When FeMnCaC2 in I-4m2 is calculated with DFT-r2SCAN, the 450 nm reflectance is 35 %, the 550 nm reflectance is 35 %, the 633 nm reflectance is 41 % and the 650 nm reflectance is 42 %.

We ran DFT-r2SCAN on Sn3Ag4MgSr2 in P-4m2 and found that its 450 nm reflectance is 43 %, its 550 nm reflectance is 55 %, its 633 nm reflectance is 56 % and its 650 nm reflectance is 57 %.

We ran DFT-r2SCAN on Sn2Cu2Th in P4/nmm and found that its 450 nm reflectance is 53 %, its 550 nm reflectance is 56 %, its 633 nm reflectance is 56 % and its 650 nm reflectance is 55 %.

When Ag4Mg6La in P-6m2 is calculated with DFT-r2SCAN, the 450 nm reflectance is 59 %, the 550 nm reflectance is 65 %, the 633 nm reflectance is 74 % and the 650 nm reflectance is 74 %.